At the WC level, BeHgS2 (1 1 0) (I-42d, no. 122) (film 3.8 angstroms in thickness) shows a calculated band gap of 2.46 eV.

At the TM level, Ni6CuAl5 (Immm, no. 71) (remark: doubtful: it includes the strain energy of another functional's geometry) shows a formation energy of -0.56 eV/atom.